First-principles data

Crystal  Symmetry  System  experimental value  Functional  Result
In4NP3  Pmm2, orthorhombic  -  -  PET-OMat-S (machine-learned potential)  mean atomic volume 23.5 Å3/atom
rutile SnO2  P42/mnm  -2.4% biaxial strain in the (100) plane  unstrained SnO2 (P42/mnm): band gap 3.5 eV (approximate)  HSE06  calculated smallest valence-to-conduction band gap at the same k-point 3.250 eV; E_strain 13.30 meV per atom; direction-averaged in-plane stress σip (positive for tension) -7.384 GPa